DFT results

We ran r2SCAN meta-GGA on TaIrRhZn (space group I-4m2) (+1.5% uniaxial strain along [001]) and found that its cell volume per atom is 14.7 A^3/atom.